Simulation summary

A N-on-Ga antisite defect in wurtzite gallium nitride in P6₃mc, No. 186 (charge +1, spin 1/2, about C3v symmetry, nucleus: Ga with 4 N at 1.93 to 1.94 Å, 4.9 Å from the atom with the most spin) was studied in r²SCAN on HSE06 geometries (remark: rough, as it's sensitive to the k-mesh; the isotropic part lacks core polarization; in a test radical the isotropic part was over 25% off the all-electron value), where its ⁶⁹Ga isotropic hyperfine coupling equals 9.08 MHz and its ⁶⁹Ga anisotropic hyperfine parameter b (A∥ = a + 2b) equals 0.76 MHz.
A Se-for-O substitution in IGZO in P2/m, No. 10 (Ga and Zn ordered in rows, charge +3, spin 1/2, on the O site with 1 Ga and 3 In at a mean 2.15 Å, about C1 symmetry, nucleus: Ga with 4 O at 1.81 to 1.93 Å and 1 Se at 2.63 Å, 2.63 Å from the atom with the most spin) was studied in PBEsol on HSE06 geometries (remark: this charge is never the stable one; the isotropic part lacks core polarization), where its ⁶⁹Ga isotropic hyperfine coupling equals -11.9 MHz and its ⁶⁹Ga anisotropic hyperfine parameter b (A∥ = a + 2b) equals 2.72 MHz.
Within PBEsol on HSE06 geometries, the Si–O complex (Si_Ga–Oᵢ) in beta-gallium oxide (charge 0, spin 1/2, on the Ga site with 4 O at a mean 1.84 Å, about C1 symmetry, nucleus: Ga with 6 O at 1.93 to 2.12 Å, 2.6 Å from the atom with the most spin) (remark: this charge is never the stable one; the isotropic part lacks core polarization) is found to have a ⁶⁹Ga isotropic hyperfine coupling of -14.9 MHz and a ⁶⁹Ga anisotropic hyperfine parameter b (A∥ = a + 2b) of -0.29 MHz.
Within r²SCAN on HSE06 geometries, an arsenic–gallium divacancy (V_As–V_Ga) in zinc-blende gallium arsenide in F-43m, No. 216 (charge -1, spin 1/2, about Cs symmetry, nucleus: Ga with 3 As at 2.40 to 2.41 Å, 4.24 Å from the atom with the most spin, mean of 2 alike) (remark: this charge is never the stable one; the isotropic part lacks core polarization; in a test radical the isotropic part was over 25% off the all-electron value) is found to have a ⁶⁹Ga isotropic hyperfine coupling of 26.9 MHz and a ⁶⁹Ga anisotropic hyperfine parameter b (A∥ = a + 2b) of 14.4 MHz.